Calculated properties

| formula | symmetry | system | lab value | functional | remark | result |
|---|---|---|---|---|---|---|
| Si2CGe | R3m | - | - | LDA | doubtful | density of states within about 0.4 eV of the Fermi level 0.261 states/eV per atom |
| monoclinic ordered Al₀.₇₅In₀.₂₅P₀.₅Sb₀.₅ | Cm, monoclinic | (010)-oriented surface, 6.3 Å slab | - | HSEsol | - | ionization potential 5.67 eV |
| trigonal Ga₂AsBi | P3m1, trigonal | - | - | PET-OMat-S (machine-learned potential) | - | volume 28.7 Å³ per atom |
| orthorhombic TiIrO₄ | Cmmm, orthorhombic | (100)-oriented surface, 6.4 Å slab | - | LDA | doubtful: it includes the strain energy of another functional's geometry | surface energy 1.54 J/m² |
| rhombohedral Rb₂SBr₃I₃ | R3m, rhombohedral | - | - | GGA-PBEsol | - | density 4.401 g/cm³; mean distance to the nearest neighbour 2.852 Å; lattice constant a 7.643 Å; lattice constant c 18.42 Å; mean distance from Rb to its 12 nearest neighbours 3.803 Å |
| monoclinic ordered HfS₀.₅Se₁.₅ | Pm, monoclinic | - | - | r²SCAN+D3(BJ) | - | volume 24.4 Å³ per atom |
| cubic aluminium nitride | F4̄3m, cubic | (110)-oriented surface, 10.8 Å slab | bulk AlN (zincblende, F-43m): band gap = 5.4 eV (indirect) | RPBE | - | calculated band gap 2.59 eV |
| GaAl5Sb2As4 | Pmm2 | - | - | GGA-PBE | - | energy of formation -0.35 eV per atom |
| tetragonal Cu₂Al₃ | I4/mmm, tetragonal | (101)-oriented surface, 8.2 Å slab | - | PET-MAD-S 1.6 (machine-learned potential) | - | surface energy 1.35 J/m² |
| SnSi2 | I-4m2 | (100) surface, 6.1 Å film, hydrogen-capped | - | GGA-PBEsol | - | electron affinity 3.68 eV |
| trigonal ordered In₀.₅Al₀.₅As₀.₅Sb₀.₅ | P3m1, trigonal | substitutional Pb on the In site, sublattice concentration 1/9 | - | GGA-PBEsol | - | lattice constant a 4.345 Å; lattice constant c 7.100 Å; mean distance from the doped site to its 4 nearest neighbours 2.823 Å; change in volume per atom 1.025 % |
| rutile-type iridium(IV) oxide | - | (100)-oriented surface, 9.0 Å slab | - | GGA-PBE | doubtful: it includes the strain energy of another functional's geometry | surface energy 2.02 J/m² |
| Al | Fm-3m | (001) surface, 8.0 Å film | Al (Fm-3m): mean surface energy = 0.98 J/m² (solid-vapor surface) | SevenNet-l3i5 (machine-learned potential) | - | surface energy 0.81 J/m² |
| orthorhombic ordered Sn₀.₅Ge₀.₅O₂ | Cmmm, orthorhombic | - | - | GGA-PBEsol | - | volume 10.8 Å³ per atom |
| orthorhombic ordered Sn₀.₅Si₁.₅GeC | Pmm2, orthorhombic | ε_biaxial = +3%, strain plane (001) in the ordered-cell basis | - | GGA-PBEsol | - | lattice constant a 3.222 Å; lattice constant b 8.071 Å; lattice constant c 5.289 Å |
| orthorhombic ordered Mg₀.₂₅Cd₀.₂₅Zn₀.₅O | Amm2, orthorhombic | - | - | PBE+D3(BJ) | - | volume 13.6 Å³ per atom |
| PbCdSeTe | R3m | (11-20) surface, 6.4 Å film | - | r²SCAN+rVV10 | - | electron affinity 3.19 eV |
| trigonal titanium disulphide | P3̄m1, trigonal | - | - | WC | - | density of states within about 0.4 eV of the Fermi level 0.225 states/eV per atom |
| monoclinic Sc₂InN₃ | C2/m, monoclinic | neutral missing In atom, 36-atom host supercell, chemical potentials taken from the elemental phases | - | GGA-PBE | doubtful: it includes the strain energy of another functional's geometry | defect formation energy 4.03 eV |
| tetragonal Zr₂PtCu | P4/mmm, tetragonal | (110)-oriented surface, 9.4 Å slab | - | EAM (force field) | - | surface energy 1.83 J/m² |
| hexagonal ordered Ge₁.₅Si₁.₅N₄ | P6̄, hexagonal | - | - | HSE06@PBE | - | calculated widest gap near the Fermi level 4.514 eV; calculated gap between filled and empty levels 4.514 eV |
| monoclinic Ni₃Ga₂Sb₂ | C2/m, monoclinic | - | - | GGA-PBE | - | calculated band gap 0.00 eV |
| tetragonal WGeSi | I4mm, tetragonal | (100)-oriented surface, 6.5 Å slab | - | GGA-PBEsol | - | mean distance to the nearest neighbour 2.577 Å; distance between the film's outermost nuclei 5.119 Å; shortest distance between two atoms 2.526 Å |
| PdSeS | Pca21 | neutral Pd vacancy, 24-atom cell | - | SCAN | - | density of states within about 0.4 eV of the Fermi level 0.248 states/eV per atom |